Calculated properties

1. Mg3Ni2Al9(010) slab in Immm, nonmagnetic calculation: r²SCAN+rVV10 (remark: perhaps lowered by a distortion) surface formation energy 1.15 J/m²
2. SrCaMgWO6(001) slab in Pc: r²SCAN surface formation energy 1.30 J/m²
3. AgCdVO4(121) slab in Pnma: r²SCAN surface formation energy 0.67 J/m²
4. Rb4HgP2(10-11) slab in R-3m: r²SCAN surface formation energy 0.19 J/m²